Simulation summary

- bare In0.5Ga0.5As(110), recoil ejection of Ga from the surface, kick 25° from the outward normal at a random open azimuth to the Ga atom, which has 3 Ga-As bonds to the surface and lies 0.84 Å below the highest atom, 1.46 nm² cell at 0 K, one trajectory after a recoil of 7.027 eV: r²SCAN molecular dynamics Ga height change z(13.35 fs) − z(0) 0.52 angstrom, Ga height change z(26.7 fs) − z(0) 1.01 angstrom, Ga height change z(44.28 fs) − z(0) 1.57 angstrom, Ga height change z(60.37 fs) − z(0) 2.05 angstrom, Ga height change z(77.48 fs) − z(0) 2.52 angstrom, Ga height change z(99.28 fs) − z(0) 3.07 angstrom